Simulation summary

Calculations on the neutral point defect Al_Hf in Hf2PdAl3 [P6_3/mmc] (36 atoms per supercell) with HSE06 yield an electronic DOS in a window of about ±0.4 eV centered on the Fermi energy of 0.525 states/eV per atom.
Calculations on a (100)-oriented SrAu2Zn2 surface [I4/mmm] (4.2 Å thin film) with r2SCAN+D3(BJ) (remark: doubtful: the k-mesh, or the interpolation on it, may be too coarse) yield a WF of 3.4 eV.
With HSE06, we obtain for the point defect P_S in ordered Hg0.5Zn0.5S [P-4m2] (1 of 16 replaced) a calculated max. energy gap near EF of 1.318 eV and a calculated E_gap (HOMO-LUMO) of 0.000 eV.
With r²SCAN, we obtain for the neutral point defect Se_Pd in a sheet of Pd2Se3 (20 atoms per supercell) a VBM depth below vacuum of 4.8 eV.
Calculations on Y3Pt2AuZn3 [P-62m] with PBEsol yield an electronic DOS in a window of about ±0.2 eV centered on the Fermi energy of 0.668 states/eV per atom, a Voigt–Reuss–Hill shear modulus of 37.03 GPa, a Young's modulus E in the Hill approximation of 99.82 GPa, a C11 of 157.4 GPa, a C12 of 81.23 GPa and a C13 of 93.52 GPa.
With r²SCAN, we obtain for the point defect Ta_Zr in ordered Hf0.25Zr0.5Ti0.25Si2 [Amm2] (25% Ta doping) an electronic DOS in a window of about ±0.4 eV centered on the Fermi energy of 0.307 states/eV per atom.
With PBEsol, we obtain for a (001)-oriented Y4RhNi surface [C2/c] (5.0 Å thin film) a surface formation energy of 1.1 J m⁻².
Calculations on a (100)-oriented ordered Cd0.25Hg0.5Zn0.25S surface [I-42m] (11.5 Å thin film) with PBEsol yield a surface formation energy of 0.7 J m⁻².
With PBEsol, we obtain for the point defect Mg_Ti (next to 8 Mn) in Ti4Mn3Fe [P4/mmm] (1 of 16 replaced) an electronic DOS in a window of about ±0.4 eV centered on the Fermi energy of 0.908 states/eV per atom, a spin polarisation near the Fermi level of -39.13 %, a net μ_spin per cell of 9.94 μ_B and a largest on-site spin moment of 1.400 μ_B.
Calculations on a (110)-oriented Zr2Ag3 surface [I4/mmm] (9.5 Å thin film) with HSE03 (remark: doubtful: it includes the strain energy of another functional's geometry) yield a surface formation energy of 1.4 J m⁻².
Calculations on a (0001)-oriented Mg3YZn3 surface [P6_3/m] (11.4 Å thin film) with PET-OMat-S (machine-learned potential) yield a surface formation energy of 0.9 J m⁻².
Calculations on the neutral point defect V_Pt (site 2 of 4) in NbPt9Zn2 [P4/mmm] (relative to the pure elements, supercell of 24 atoms) with PET-OMat-S (machine-learned potential) yield an E_form of 1.1 eV.
With GAM, we obtain for a (001)-oriented La4Zn2O surface [I4/mmm] (21.8 Å thin film) a WF of 2.1 eV.
Calculations on a (10-10)-oriented Ni3Au2CuSn6 surface [P-31m] (18.3 Å thin film) with r²SCAN yield an electronic DOS in a window of about ±0.2 eV centered on the Fermi energy of 0.504 states/eV per atom.
With vdW-DF-C09, we obtain for a (001)-oriented ZnVO3 surface [P-1] (10.0 Å thin film) a magnetization M of 0.2 Bohr magnetons per atom.
With PBEsol, we obtain for IrAg8 [I4/mmm] an electronic DOS in a window of about ±0.4 eV centered on the Fermi energy of 0.469 states/eV per atom.
With PBEsol, we obtain for the point defect Hg_Ga (12-fold site) in Y7Ga3N2 [P2/m] (1 of 6 replaced) a substitution energy E_sub of 0.1 eV.
Calculations on NaLiTeF6 [P312] with PBEsol yield a formation energy from the elements of -2.4 eV per atom.
With HSE06, we obtain for a (110)-oriented Nb4W3Mo4 surface [C2/m] (4.4 Å thin film) (remark: doubtful: it includes the strain energy of another functional's geometry) a surface formation energy of 3.1 J m⁻².
With PBEsol, we obtain for the (001) surface of Co8Al [I4/mmm] (7.0 Å film) a WF of 4.7 eV.
Calculations on Co3NiO8 [R-3m] with r2SCAN-L yield a magnetization M of 0.2 Bohr magnetons per atom.
With OFR2, we obtain for the point defect Re_Si (site 4 of 5) in 15R-SiC (1 of 35 replaced) (remark: doubtful: it includes the strain energy of another functional's geometry) a substitution energy E_sub of 4.8 eV.
Calculations on the point defect Pt_Cu in orthorhombic CuGeO3 (1 of 6 replaced) with TM (remark: not the ground state) yield a net μ_spin per cell of 5 μ_B and a largest on-site spin moment of 0.674 μ_B.
Calculations on Ag2In2SO3 [Pm] with SevenNet-l3i5 (machine-learned potential) yield a mean atomic volume of 16 Å³ per atom.